DFT results

- trigonal Mg<sub>3</sub>CdZn<sub>2</sub>O<sub>6</sub> in P3m1, No. 156, Fe<sub>Zn</sub> center (site 2 of 2), 1 in every 6 substituted: GGA-PBE (remark: doubtful: the moment doesn't fit the electron count, so bands are partly filled on this k-mesh) net μ<sub>spin</sub> per cell 4.124 Bohr magnetons, largest local magnetic moment (spin contribution) 3.631 Bohr magnetons
- orthorhombic In<sub>5</sub>P<sub>4</sub>As (100) in Imm2, No. 44, d<sub>slab</sub> = 6.4 Å: GGA-PBEsol electron affinity χ 4.43 eV
- monoclinic AlFe<sub>3</sub>Co in Cm, No. 8: GGA-PBE net spin moment 1.63 μ_B/atom
- Sn3PbS4 in Pm-3m: r2SCAN meta-GGA highest Γ-point phonon frequency of the simulation cell 134.3 cm^-1
- monoclinic In<sub>4</sub>AlP<sub>2</sub>As<sub>3</sub> in Cm, No. 8: GGA-PBEsol hole effective mass (harmonic mean over directions) 0.072 m₀
- TiVO4 in P-421m, (100) surface, 6.8 Å film: r2SCAN meta-GGA (remark: doubtful: it includes the strain energy of another functional's geometry) surface energy 0.87 J m-2
- orthorhombic TaWSi<sub>4</sub> in Cmmm, No. 65: GGA-PBE (remark: doubtful: it includes the strain energy of another functional's geometry) heat of formation -0.36 eV atom⁻¹
- hexagonal NbWS<sub>4</sub> in P-6m2, No. 187, Br<sub>S</sub> center (next to 3 W), 1 in every 16 substituted: GGA-PBE (remark: doubtful: it includes the strain energy of another functional's geometry) substitutional energy 1.28 eV
- KLiTa2O6 in R3: MACE-MPA-0+D3(BJ) (machine-learned potential) heat of formation -2.84 eV atom⁻¹
- orthorhombic Pb<sub>2</sub>SSe (100) in Pmn2<sub>1</sub>, No. 31, d<sub>slab</sub> = 4.3 Å: MACE-MPA-0 (machine-learned potential) surface energy 0.16 J m-2
- alpha-GaGeTe, freestanding sheet, 1 layer thick: PBE+D3(BJ) mean nearest-neighbor separation 2.522 angstrom, thickness t measured between outermost atomic centres 8.255 angstrom, a 4.071 angstrom
- Ge3SSeTe, In at the Ge position (next to 3 Se) in a sheet, site fraction 1/12: rev-vdW-DF2 (remark: doubtful) work function 5.86 eV
- TiN (001), d<sub>slab</sub> = 10.6 Å: GGA-PBE mean nearest-neighbor separation 2.079 angstrom, film thickness (nucleus to nucleus) 8.617 angstrom, minimum nearest-neighbour distance 2.007 angstrom
- rhombohedral RbO<sub>3</sub>Br in R3m, No. 160: GGA-PBEsol ε<sub>∞</sub> (isotropic average) 2.961, long-wavelength refractive index n<sub>∞</sub> averaged over polarisation directions 1.721, signed birefringence (n<sub>ε</sub> − n<sub>ω</sub>) -0.142
- hexagonal SnGe (11-20) in P6<sub>3</sub>/mmc, No. 194, d<sub>slab</sub> = 6.2 Å: PET-OMAD-S (machine-learned potential) surface energy 0.62 J m-2
- monoclinic TiW<sub>6</sub> (110) in C2/m, No. 12, d<sub>slab</sub> = 8.6 Å: DFT-LDA (remark: doubtful: it includes the strain energy of another functional's geometry) surface energy 4.09 J m-2
- monoclinic Ga<sub>5</sub>N<sub>2</sub>As<sub>3</sub> in Cm, No. 8, V<sub>Ga</sub><sup>×</sup> center (next to 4 As), 30-atom host supercell: GGA-PBEsol (remark: doubtful) net μ<sub>spin</sub> per cell 0.052 Bohr magnetons, largest local magnetic moment (spin contribution) 0.006 Bohr magnetons
- orthorhombic PtNiGe in Pmmn, No. 59: GGA-PBEsol bulk modulus B<sub>0</sub> 199 GPa
- rutile HfO<sub>2</sub> in P4<sub>2</sub>/mnm, No. 136: HSE06 hybrid DFT calculated band gap 5.63 eV; vs experimental value: HfO2 (phase not stated): band gap = 6.0 eV
- rhombohedral Al<sub>2</sub>NP (11-20) in R-3m, No. 166, d<sub>slab</sub> = 9.4 Å: PET-OMat-S (machine-learned potential) surface energy 0.22 J m-2
- rhombohedral GaAl<sub>3</sub>PAs<sub>3</sub> in R3m, No. 160, Al<sub>As</sub><sup>×</sup> center (next to 3 Al and 1 Ga), 32-atom supercell, elemental reference states: PBEsol+D3 (remark: doubtful: it includes the strain energy of another functional's geometry) formation enthalpy 3.08 eV
- HfN in P63/mmc: GGA-PBE mean density of states in a window of roughly ±0.2 eV centred on E<sub>F</sub> 0.255 states/eV per atom
- rhombohedral CdSiN<sub>2</sub> in R3m, No. 160, V<sub>N</sub><sup>×</sup> center (4-fold site), 28-atom host supercell: GGA-PBE net μ<sub>spin</sub> per cell 0.998 Bohr magnetons, largest local magnetic moment (spin contribution) 0.087 Bohr magnetons
- TaNbN2 in P-6m2, (11-20) surface, 5.9 Å film: GGA-PBEsol surface energy 3.27 J m-2
- trigonal Al<sub>4</sub>In<sub>4</sub>Te<sub>2</sub>Se<sub>3</sub>S<sub>3</sub> in P3m1, No. 156: HSE06@PBE calculated band gap 0.74 eV
- hexagonal La<sub>2</sub>NiSi<sub>3</sub> in P-6m2, No. 187, V<sub>Ni</sub><sup>×</sup> center, 24-atom host supercell: DFT-LDA mean density of states in a window of roughly ±0.4 eV centred on E<sub>F</sub> 0.596 states/eV per atom
- NaAgClBr in R3m, (11-20) surface, 4.1 Å film: HSE06 hybrid DFT ionization potential 7.46 eV
- CdZnSSe in P3m1, (11-20) surface, 8.2 Å film: PET-OMAD-S (machine-learned potential) surface energy 0.35 J m-2
- Zn2STe in P3m1, (11-20) surface, 6.1 Å film: GGA-PBEsol mean nearest-neighbor separation 2.350 angstrom, film thickness (nucleus to nucleus) 4.684 angstrom, minimum nearest-neighbour distance 2.244 angstrom
- orthorhombic Ta<sub>2</sub>O<sub>5</sub> (010) in Pmmn, No. 59, d<sub>slab</sub> = 19.5 Å: GGA-PBE electron affinity χ 4.35 eV; vs experimental value: Ta2O5 (phase not stated): electron affinity = 3.3 eV
- Zr2CN in R-3m, Hf substituting for Zr, 1 in 14: r2SCAN+rVV10 (remark: doubtful: it includes the strain energy of another functional's geometry) substitutional energy -0.14 eV
- monoclinic WMoSe<sub>2</sub>Te<sub>2</sub> in Pm, No. 6, I<sub>Se</sub> center (site 1 of 4), 12.5% I-doped: DFT-LDA (remark: doubtful: the average over energy may be far from the value at the Fermi level itself, and can even change the other way) mean density of states in a window of roughly ±0.4 eV centred on E<sub>F</sub> 0.325 states/eV per atom